DFT results

| Crystal | Space group | System | Method | Remark | Result |
|---|---|---|---|---|---|
| Mo | No. 229 | stretched along [210], otherwise unconstrained | DFT-PBEsol | the same calculation in r2SCAN missed its lab check | theoretical tensile strength, taken at the first true-stress peak 26.2 GPa |
| hydrogenated a-SiCN containing 39 atom % H (Si₃₆N₂₂C₂₈H₅₄ supercell) | - | reaction Si-H + HCl → Si-Cl + H2 of one molecule with one Si-H bond, attack at Si bearing 2 H and 2 C, leaving H attached to 1 Si, one 1.49 Å bond chosen as representative | rev-vdW-DF2 on r²SCAN+rVV10 geometries | barely checked against measurements; the glass is a bond-switching model; probably about 0.2 eV too low, to judge by coupled cluster on molecules | energy of the activated complex relative to the free gas and the bare glass 0.88 eV; transition-state energy above the molecule's lowest state beside the bond 1.48 eV |
| substitutional Sn on the Al site at the Σ5(310)[001] symmetric tilt grain boundary of CsCl-type NiAl | - | number of solute atoms per unit GB area = 3.86 nm⁻² | r²SCAN + Landauer transport | this method missed its lab check on pure metals' clean boundaries; may not be converged | ΔRA relative to the clean boundary 0.131 fΩ m²; area-normalized resistance 0.705 fΩ m²; mean electron reflectance 41.4 %; specific Landauer conductance (per unit area) 0.5867 ×10¹⁵ S/m² |
| dangling bond on a Ga atom back-bonded to two As and one O, near the interface between Al₂O₃ and In₀.₅Ga₀.₅As(001) terminated by cations | - | 0.5 Å into the In0.5Ga0.5As from interface 1, the upper cation-terminated (001) face of In0.5Ga0.5As against Al2O3, total charge 0, reaction: Ga-H → bare Ga + H in a nearby bond | r²SCAN + harmonic transition-state theory | one path at one site in one model; the bonds that change differ from those named; only H's modes are counted; no tunnelling; not checked against measurements | forward-rate isotope ratio, H over D, at T = 125 °C 1.8; forward-rate isotope ratio, H over D, at T = 400 °C 1.6 |
| random fcc Al₀.₉₁₇Ag₀.₀₈₃ alloy with an intrinsic stacking fault on (111) | - | neglecting segregation | DFT-r2SCAN | rough | dilation normal to the fault plane 0.07 Å |
| gaseous HfF4(CO) | - | name: carbonyltetrafluorohafnium | ωB97X-D3(BJ) | - | zero point energy (ZPE) 0.403 eV; lowest harmonic vibrational frequency 58 1/cm; highest harmonic frequency ω_max 2305 1/cm |
| monoclinic O₂Zr | No. 14 | cadmium at the zirconium position, charge 0, atom: O with 1 O at 1.48 Å and 2 Zr at 2.13 to 2.31 Å, 3.1 Å from the defect | HSE06 ΔSCF on r²SCAN geometries | such values missed their lab check | O 1s core-level shift relative to the same site in the perfect crystal 2.98 eV; O 1s XPS chemical shift vs. the mean of all oxygen sites in the defect-free crystal 2.73 eV |
| Ir(111), with a quarter layer of O in fcc hollows (2×2) | - | C atom (bonded to 2 H, C and S) of intact adsorbed EtSH, coverage 0.98 per nm² | r²SCAN+rVV10 | - | bonded C–H distance 1.09 Å; C–C bond length 1.52 Å; bonded C–S distance 1.83 Å; vertical position with respect to the top non-H surface atom prior to adsorption 2.0 Å |
| amorphous SiO2 with 4.1 OH per nm² | - | HfCl4 adsorbed on a full inhibitor layer of HCOOH (bound by HCOOH + OH* → CHO2* + H2O; 4.1 per nm²), 1.45 nm² cell | ωB97M-V//r²SCAN+rVV10 | not checked against measurements; one patch of a glass that a learned potential made; the slab has a lower form | E_ads of the molecule (negative = bound) -1.39 eV |
| ordered Hf₀.₅Zr₀.₅O₂ | No. 65 | zinc at the zirconium position, optimal growth conditions for doping, Zn at -2.18 eV and Zr at -9.04 eV on a chemical-potential scale where the pure elements are 0 | r²SCAN with HSE06 band edges | the host itself is unstable; the chemical potentials are unsure; not checked against measurements | formation energy in the +3 charge state with the Fermi level at the valence band maximum 1.64 eV; formation energy in the +2 charge state with the Fermi level at the valence band maximum 2.35 eV; formation energy in the +1 charge state with the Fermi level at the valence band maximum 3.31 eV; formation energy in the 0 charge state with the Fermi level at the valence band maximum 4.25 eV; formation energy in the -2 charge state with the Fermi level at the valence band maximum 5.54 eV; defect formation energy at mid-gap 0.24 eV |
| pair of neutral Cl and Ag atoms in vacuum | - | lowest state identified, spin-unrestricted SCF | scalar-relativistic r²SCAN | - | difference between the numbers of majority- and minority-spin electrons at 2 Å 0.00 |
| a-Al₂O₃ with a surface OH coverage of 7.2 per nm² | - | reaction Mo(cht)(CO)3 → Mo(cht)(CO)2* + CO (Mo(cht)(CO)3 = tricarbonyl(cycloheptatriene)molybdenum) at a full inhibitor layer of acetylacetone (enol) (bound by Hacac + OH* → C5H7O2* + H2O; 3.6 per nm²), less one molecule per cell,, 1.11 nm² periodic slab model | r²SCAN+rVV10 | not checked against measurements; one patch of a glass that a learned potential made; the slab has a lower form | ΔE, separated reactants → adsorbed products 1.84 eV; net reaction energy with reactants and products at infinite separation 1.76 eV |
| step in which adsorbed H₂O and adsorbed F react to give adsorbed HF and adsorbed OH on W(110) | - | - | harmonic transition-state theory on rev-vdW-DF2 | this method missed its lab check on barriers; a lower minimum lies just before the saddle | lg(kf/s⁻¹) at 200 °C, site-normalised, unit coverages 8.2; lg(kf/s⁻¹) at 300 °C, site-normalised, unit coverages 9.0; lg(kf/s⁻¹) at 400 °C, site-normalised, unit coverages 9.5 |
| gas-phase ion-pair formation e⁻ + ZnEt2 → ZnEt⁻ + C2H5⁺ + e⁻ | - | - | CCSD(T)//ωB97X-D3(BJ) | not checked against measurements | thermodynamic threshold energy at 0 K 10.19 eV |
| H interstitial in an amorphous In-Ga mixed oxide (In:Ga = 1:1 by moles of metal) | - | sample mean | r²SCAN + transition-state theory | a learned potential made the glass; the activation energy is too high, to judge by measurements | log₁₀ Dq (cm² s⁻¹), q = +1, at 100 °C -19.5; log₁₀ Dq (cm² s⁻¹), q = +1, at 200 °C -15.7; log₁₀ Dq (cm² s⁻¹), q = +1, at 300 °C -13.1; log₁₀ Dq (cm² s⁻¹), q = +1, at 400 °C -11.4 |
| gas-phase IrCl₃(NH₂) fragmentation yielding IrCl₃ and NH₂ | - | - | PBE0-D3(BJ)//ωB97X-D3(BJ) | not checked against measurements | D_0 2.59 eV |
| Ce-doped t-HfO₂ (P42/nmc, 9.38% Ce on cation sites) | - | zero pressure, one Hf₂₉Ce₃O₆₄ SQS | DFT-r2SCAN | - | shortest cell edge in the pseudocubic setting 5.095 Å; second-longest pseudocubic lattice parameter 5.099 Å; longest pseudocubic lattice parameter 5.225 Å |
| Al₃Ti | No. 139 | carbon in an interstitial position, lowest-energy site, C coordinated by 4 Al and 2 Ti | DFT-r2SCAN | - | net Bader charge of carbon -2.92 e; V_Bader(C) 16.6 Å³ |
| rutile O₂Sn | No. 136 | calcium at the tin position, charge -2, atom: O with 2 Sn at 1.97 to 1.99 Å and 1 Ca at 2.25 Å, 2.2 Å from the defect | HSE06 ΔSCF on r²SCAN geometries | such values missed their lab check | O 1s core-level shift relative to the perfect crystal -1.64 eV |
| an extra Rh atom in hydrogenated amorphous silicon nitride (SiN:H) with 20% H | - | charge 0, mean over cells' lowest sites | DFT-r2SCAN | not checked against measurements; the glass is a bond-switching model; the glass settled further in some cells; the guest binds to a flaw of the glass in some cells | formation energy with μ_Rh = E(bulk Rh) 1.62 eV; solution energy (atomic Rh reference) -3.78 eV |
| formation of SiH₃ and HCl from SiH₄ and a free Cl atom via gas-phase abstraction | - | - | ωB97X-D3(BJ) | - | S(products) − S(reactants) at 298 K and 1 bar 34.0 J/(mol K); reaction zero-point energy change ΔE_ZPE -8.5 kJ/mol |
| gaseous AlCl(SMe) | - | name: chloro(methanethiolato)aluminium | ωB97X-D3(BJ) | - | zero point energy (ZPE) 1.119 eV; lowest harmonic vibrational frequency 75 1/cm; highest harmonic frequency ω_max 3190 1/cm |
| second transition state in the aqueous oxidation of the Si-H bond of Si(SiH3)(PH2)(OH)-H (a cluster model of silicon with phosphorus) by H2O2 | - | 3 further explicit waters, etchant at 1 mol/L, multistep oxidation; at this point: H-O forms, Si-H breaks, O-O breaks and H transfer | B3LYP-D4/C-PCM | - | Si(central)–H(leaving) bond length 1.602 Å; magnitude of the imaginary frequency ν‡ 592 1/cm |
| borophosphosilicate glass (Si₂₈B₆P₄O₇₅, B:P:Si = 3:2:14) | - | reaction P=O + HF → P(F)-OH of one molecule with one P=O bond, at one 1.46 Å bond picked for a low transition state and for a low product, with the attacked P bonded to 4 O, and the double bond's O to 1 P | transition-state theory on r²SCAN+rVV10 | not checked against measurements; the glass is a bond-switching model; other bonds change too; the highest of 2 saddles; no tunnelling or back reaction | lg A at 900 °C (prefactor A in s⁻¹, incl. ZPVE contribution) 12.8 |
| dissociative electron attachment to gas-phase La(NH₂)₂ forming NH₂⁻ and La(NH₂) | - | - | ωB97M-V//ωB97X-D3(BJ) | not checked against measurements | thermodynamic threshold energy at 0 K 3.12 eV |
| Si(110) with a single hydrogen atom chemisorbed on each first-layer silicon atom | - | etch step (*Si)(*SiH)2SiH + HBr(g) → (*SiH)2SiHBr + *SiH (HBr breaking the Si-Si back bond), lateral cell size: 1.25 nm² | HSE06-D3(BJ)//r²SCAN+rVV10 | its k-points omit Γ, so the gap may be too wide | calculated band gap of the thin slab before the reaction step, including surface states 2.51 eV; pre-reaction highest occupied energy level of the slab with respect to vacuum -5.54 eV; E_LUMO (slab, before reaction, vs. vacuum) -3.03 eV; calculated transition-state bandgap of the thin slab with surface states 2.21 eV; calculated thin-slab energy gap with the products still on the surface, taking surface states into account 2.54 eV |
| dissociative (e,2e) reaction of gas-phase ReO₃H leading to neutral ReO₃ and the H⁺ ion | - | - | r²SCAN-D4//ωB97X-D3(BJ) | not checked against measurements | thermodynamic threshold energy at 0 K 17.06 eV |
| reaction of H₃PO₄ with GeCl(OH)₃ in aqueous solution to form HCl and P(O)(OH)₂(OGe(OH)₃) | - | 1 M undissociated species in pure water, implicit solvent only | DLPNO-CCSD(T)/CBS//B3LYP-D4 plus ωB97M-V/SMD solvation | checked against only a few measurements | Gibbs free energy change for the reaction at 25 °C 31.2 kJ/mol |
| clean In₀.₅Ga₀.₅As(110) with adsorbed TiCl₄ | - | molecularly adsorbed at 0.69 per nm² | HSE06-D3//r²SCAN+rVV10 | the same calculation in r2SCAN+rVV10 missed its lab check; the alloy is an ordered stand-in | E_ads (negative for stable adsorption) -1.37 eV |
| the aqueous cleavage of the Si-Si bond of Si(OH)3-SiH3 (a cluster model of silicon) by HF2⁻ with NH4⁺ | - | 3 further explicit waters, etchant at 1 mol/L, its parts already together, associative path | LC-ωPBE-D3(BJ)/SMD//B3LYP-D4 | this method missed its lab check | Gibbs free energy of intermediate 3 (bond cleaved, new group on the central atom) relative to the separated reactants at 25 °C 68.3 kJ/mol; free energy of TS4 (2 hydrogen transfers) relative to the isolated reactants at 25 °C 83.3 kJ/mol; ΔGPC relative to isolated reactants (T = 25 °C) -93.6 kJ/mol |
| gas-phase dissociative electron attachment e⁻ + Hf(CH2Ph)Cl3 → Hf(CH2Ph)Cl2 + Cl⁻ | - | - | B2GP-PLYP-D3(BJ)//ωB97X-D3(BJ) | not checked against measurements | thermodynamic threshold energy at 0 K 1.64 eV |
| β-Si3N4(0001) with 6.0 NH2 and 6.0 NH per nm² | - | band of the twist of NH2 bonded to two Si (mixed with the Mo-N stretch of N bonded to Mo and Si; the higher in wavenumber of 2 such; one mode per cell) at the reacting site after the step N-H* + MoF6 → N-MoF5* + HF, 1.5 nm² cell | r²SCAN+rVV10 | such values missed their lab check in r2SCAN+rVV10; the product may have lower forms | ω_harm 1150 1/cm |